{"formula": "BaCo3Ir4O12", "sg": "Im-3", "xc": "PBE+U", "largest local spin magnetic moment μ_spin [μB]": 2.530}
{"formula": "AgInO6V2", "sg": "P4/mmm", "case": "P = 16 GPa", "xc": "r²SCAN", "remark": "doubtful", "largest local spin magnetic moment μ_spin [μB]": 0.701}
{"formula": "KNi2O4Rb3", "sg": "Amm2", "case": "+2.4% (001) biaxial strain, out-of-plane dimension fixed", "xc": "r²SCAN", "largest local spin magnetic moment μ_spin [μB]": 1.282}
{"formula": "FeInMg4O7", "sg": "P63/mmc", "xc": "r²SCAN", "largest local spin magnetic moment μ_spin [μB]": 4.130}
{"formula": "Ruddlesden–Popper F4K2Ni", "case": "biaxially strained by -1.2% in the (001) plane", "xc": "GGA-PBEsol", "largest local spin magnetic moment μ_spin [μB]": 1.710, "E_strain [meV atom⁻¹]": 2.291, "mean biaxial stress (tension positive) [GPa]": -1.527, "experimental value": "unstrained F4K2Ni (F4K2Ni type, I4/mmm): ordered moment 2 μB (for Ni)"}
{"formula": "CaFeOS", "sg": "Cmc21", "case": "-1% biaxial strain in the (001) plane", "xc": "vdW-DF-cx", "largest local spin magnetic moment μ_spin [μB]": 2.951}
{"formula": "BaMn2O7Sb2", "sg": "C2", "xc": "r²SCAN", "largest local spin magnetic moment μ_spin [μB]": 3.630}
{"formula": "CrAsP3", "sg": "C2/c", "xc": "GGA-PBE", "largest local spin magnetic moment μ_spin [μB]": 0.030}
{"formula": "CeCoO3", "sg": "R-3c", "xc": "GGA-PBEsol", "largest local spin magnetic moment μ_spin [μB]": 0.760}
{"formula": "BaLu2Ni2O7", "sg": "C2/m", "xc": "PBE+U", "largest local spin magnetic moment μ_spin [μB]": 1.460}
{"formula": "Cd4Fe6O13", "sg": "Fmm2", "xc": "PBE+U", "largest local spin magnetic moment μ_spin [μB]": 4.210}
{"formula": "Ca3MnNb2O9", "sg": "P-3m1", "xc": "r²SCAN", "largest local spin magnetic moment μ_spin [μB]": 4.440}
{"formula": "thortveitite-type Mn2O7P2", "sg": "C2/m", "case": "biaxially strained by +0.5% in the (100) plane", "xc": "GGA-PBE", "largest local spin magnetic moment μ_spin [μB]": 4.511}
{"formula": "AlBa2O6Os", "sg": "Fm-3m", "xc": "TPSS", "remark": "not the ground state", "largest local spin magnetic moment μ_spin [μB]": 1.909}
{"formula": "NiGa2S4", "sg": "C2/m", "xc": "rev-vdW-DF2", "largest local spin magnetic moment μ_spin [μB]": 1.053}
{"formula": "AlCr3Li4O8", "sg": "C2", "xc": "PBE+U", "largest local spin magnetic moment μ_spin [μB]": 2.920}
{"formula": "Mn4O8V", "sg": "C2/m", "xc": "PBE+U", "largest local spin magnetic moment μ_spin [μB]": 4.580}
{"formula": "FeO7Rb3Si2", "sg": "C2/c", "xc": "r²SCAN", "largest local spin magnetic moment μ_spin [μB]": 4.050}
{"formula": "H4FeO2Cl2", "sg": "C2/m", "xc": "rSCAN", "remark": "doubtful: it relaxed to a cell whose proportions differ from the given one's by over 8%", "largest local spin magnetic moment μ_spin [μB]": 3.641}
{"formula": "Ba3CrFO4", "sg": "I4/mcm", "xc": "PBE+U", "largest local spin magnetic moment μ_spin [μB]": 2.840}
{"formula": "Cr2N5Nb2Zr", "sg": "Imm2", "xc": "GGA-PBE", "remark": "not the ground state; doubtful: differences from other cells or methods may come from unequal k-meshes, smearings or other settings", "largest local spin magnetic moment μ_spin [μB]": 2.178}
{"formula": "NiAlF5", "sg": "C2/m", "xc": "r²SCAN", "largest local spin magnetic moment μ_spin [μB]": 1.800}
{"formula": "tetragonal O3PbV", "case": "alternating spin-up and spin-down (001) planes", "xc": "GGA-PBEsol", "largest local spin magnetic moment μ_spin [μB]": 0.659, "total energy referenced to the ferromagnetically initialised calculation [meV per V atom]": 19.31}
{"formula": "La2NiZn10", "sg": "I4/mmm", "xc": "GGA-PBE", "largest local spin magnetic moment μ_spin [μB]": 0.000}
{"formula": "Gd12Fe6Sn", "sg": "Im-3", "xc": "PBE+U", "largest local spin magnetic moment μ_spin [μB]": 7.060}
{"formula": "CdFeSSe", "sg": "Cm", "xc": "r²SCAN", "largest local spin magnetic moment μ_spin [μB]": 3.282}
{"formula": "CrNaO8Si3", "sg": "Pc", "xc": "PBE+U", "largest local spin magnetic moment μ_spin [μB]": 2.880}
{"formula": "MnZnTe2", "sg": "Cm", "xc": "GGA-PBEsol", "largest local spin magnetic moment μ_spin [μB]": 3.946}
{"formula": "CdCrO2", "sg": "Cmmm", "xc": "GGA-PBE", "remark": "doubtful", "largest local spin magnetic moment μ_spin [μB]": 2.763}
{"formula": "SrVAs2", "sg": "P21/c", "xc": "GGA-PBEsol", "largest local spin magnetic moment μ_spin [μB]": 1.082}
{"formula": "F4LiNaNi", "sg": "P4122", "xc": "PBE+U", "largest local spin magnetic moment μ_spin [μB]": 1.840}
{"formula": "Ge2SbTe5V", "sg": "P3m1", "case": "biaxially strained by -2.25% in the (0001) plane", "xc": "HSE", "remark": "doubtful: the run may have ended in a false, metastable or unconverged electronic or spin state", "largest local spin magnetic moment μ_spin [μB]": 2.466}